HSEsol run on AgCu₂Al [Pmmn], (100) face, film 4.3 angstroms in thickness finished: work function φ = 4.42 eV
HSEsol run on NbNi8, (100) film, about 11 Å thick ({110} on the underlying cubic axes), with Cu for the outermost Ni (remark: doubtful) finished: work function φ = 4.67 eV